4H-silicon carbide, F–vacancy complex (FC–VSi), 4H polytype, charge -2, spin 1/2, on the hexagonal site of Si and the quasi-cubic site of C, about C1 symmetry, nucleus: F with 1 Si at 1.63 Å, part of the defect, 2.75 Å from the atom with the most spin
functional: HSE06 hybrid DFT
remark: in a test radical the isotropic part was over 25% off the all-electron value
isotropic part of the fluorine-19 hyperfine coupling: 35.8 MHz
axial component b of the fluorine-19 hyperfine interaction (A∥ = a_iso + 2b): 13.0 MHz

low quartz (silica), As–F complex (AsSi–FO), charge -1, spin 1/2, about C1 symmetry, nucleus: F with 1 Si at 1.58 Å, part of the defect, 2.83 Å from the atom with the most spin
functional: r2SCAN on HSE06 geometries
remark: this charge is never the stable one; in a test radical the isotropic part was over 25% off the all-electron value
isotropic part of the fluorine-19 hyperfine coupling: 178 MHz
axial component b of the fluorine-19 hyperfine interaction (A∥ = a_iso + 2b): 15.1 MHz

monoclinic hafnia, F–F complex (F_{O}–F_{i}), charge -1, spin 1/2, on the O site with 3 Hf at a mean 2.08 Å, about C1 symmetry, nucleus: F with 3 Hf at 2.19 to 2.65 Å, 1 F at 2.23 Å and 3 O at 2.35 to 2.47 Å, part of the defect, 2.65 Å from the atom with the most spin
functional: DD-PBE0 on HSE06 geometries
isotropic part of the fluorine-19 hyperfine coupling: 26.8 MHz
axial component b of the fluorine-19 hyperfine interaction (A∥ = a_iso + 2b): 2.74 MHz
Voronoi atomic spin population ρ: 0.006 electrons

HZO in Pc, No. 7, F–H complex (F_{O}–H_{i}), polar orthorhombic phase, Hf and Zr in alternate (001) planes, charge +1, spin 1/2, on the O site with 1 Hf and 2 Zr at a mean 2.11 Å, about C1 symmetry, nucleus: F with 2 Zr at 2.20 to 2.30 Å, 1 Hf at 2.25 Å and 1 O at 2.46 Å, part of the defect, 2.2 Å from the atom with the most spin
functional: HSE06 hybrid DFT
remark: this charge is never the stable one; in a test radical the isotropic part was over 25% off the all-electron value
isotropic part of the fluorine-19 hyperfine coupling: -3.71 MHz
axial component b of the fluorine-19 hyperfine interaction (A∥ = a_iso + 2b): 7.60 MHz